Calculated properties

AuCu3-type YSn$_{3}$
functional: WC
calculated band gap: 0.0 eV